We ran PBEsol on a neutral vacant Sc site (VSc) (next to 3 C) in C3NSc8 in R-3m, No. 166 (24-atom supercell) and found that its density of states within about 0.4 eV of the Fermi level is 0.769 states/eV per atom. We ran PBEsol on the (010) surface of Cs2PbSbH in P21/m (13.9 Å film) and found that its ionization energy is 2.8 eV. When a (001)-oriented Al5Pd6 surface in Immm, No. 71 (12.9 Å thick layer) is calculated with PET-OMat-S (machine-learned potential), the surface energy is 1.2 J/m2. We ran DD-r2SCANH+SOC on La4H3FCl8 in Imm2 and found that its calculated band gap is 6.9 eV. When a (11-20)-oriented ordered In0.6Al0.4P0.8Sb0.2 surface in R3m, No. 160 (8.3 Å thick layer) is calculated with LDA (remark: doubtful: it includes the strain energy of another functional's geometry), the surface energy is 0.7 J/m2. When a neutral vacant Sm site (VSm) in KNaNbO5Sm in P4/nmm, No. 129 (36-atom supercell) is calculated with PBEsol, the net spin moment of the cell is 12 μB and the largest spin moment on one atom is 4.748 μB. We ran r2SCAN on GeSe3Sr in C2/m, No. 12 and found that its calculated band gap is 1.5 eV. When a neutral B interstitial in YCu11Zn in P-1 (26-atom cell) is calculated with SOGGA, the density of states within about 0.4 eV of the Fermi level is 0.412 states/eV per atom.